Formula; Space group; Functional; Result
Mg2ZnGa3; Fmmm; r2SCAN meta-GGA; "Zn–Ga nearest-neighbor distance 2.48 Å; Mg–Ga nearest-neighbor distance 2.98 Å"
Sr₁₁Bi₁₀; #139; r2SCAN+rVV10; "Sr–Bi nearest-neighbor distance 3.17 Å; closest Bi–Bi contact distance 3.18 Å"
Ca₂Ag₃AuAl₄; #115; r2SCAN meta-GGA; "Ag–Al nearest-neighbor distance 2.55 Å; Au–Al nearest-neighbor distance 2.57 Å; Ca–Ag nearest-neighbor distance 3.32 Å"
Mg2TaCo5B2; P4/mbm; r2SCAN meta-GGA; "Co–B nearest-neighbor distance 2.04 Å; Ta–Co nearest-neighbor distance 2.52 Å; Mg–B nearest-neighbor distance 2.55 Å"
K₂Cu₂MnBr₆; #12; r2SCAN+U+rVV10; "Cu–Br nearest-neighbor distance 2.35 Å; Mn–Br nearest-neighbor distance 2.68 Å; K–Br nearest-neighbor distance 3.23 Å"
Ti₂CO; #141; r2SCAN meta-GGA; "Ti–C nearest-neighbor distance 2.06 Å; Ti–O nearest-neighbor distance 2.14 Å"
Zr₆InBi; #38; r2SCAN meta-GGA; "closest Zr–Zr contact distance 2.97 Å; Zr–Bi nearest-neighbor distance 3.05 Å; Zr–In nearest-neighbor distance 3.05 Å"
BaSrCaWO6; Cm; r2SCAN meta-GGA; "W–O nearest-neighbor distance 1.91 Å; Ca–O nearest-neighbor distance 2.28 Å; Sr–O nearest-neighbor distance 2.56 Å; Ba–O nearest-neighbor distance 2.64 Å"
Ca₂YbTaO₆; #7; r2SCAN meta-GGA; "Ta–O nearest-neighbor distance 1.97 Å; Yb–O nearest-neighbor distance 2.17 Å; Ca–O nearest-neighbor distance 2.24 Å"
Ag₃(AsF₆)Br₂; #12; r2SCAN meta-GGA; "As–F nearest-neighbor distance 1.74 Å; Ag–Br nearest-neighbor distance 2.59 Å"
Zr₃Cu₂In₃; #189; r2SCAN meta-GGA; "Zr–Cu nearest-neighbor distance 2.78 Å; Cu–In nearest-neighbor distance 2.87 Å"
Rb₂TlBiF₆; #14; r2SCAN meta-GGA; "Bi–F nearest-neighbor distance 2.27 Å; Tl–F nearest-neighbor distance 2.70 Å; Rb–F nearest-neighbor distance 2.79 Å"